Computed values

- La₂Cu₄Zn₅ (Fmmm, no. 69): r2SCAN bulk modulus K 88 GPa
- Cu₆Zn (R3̄, no. 148): r2SCAN bulk modulus K 155 GPa